Calculated properties

1. CaLa$_{2}$YRu (P4/mmm): DFT-PBEsol stiffness matrix element C33 78.54 GPa, stiffness matrix element C44 16.83 GPa, Drude plasma energy ħω_p averaged over directions 3.281 eV, basal-plane Drude plasma energy ħω_p 3.299 eV, intraband plasma energy for polarisation parallel to the c axis 3.244 eV, orientationally averaged ρλ figure of merit 17.77 10⁻¹⁶ Ω m²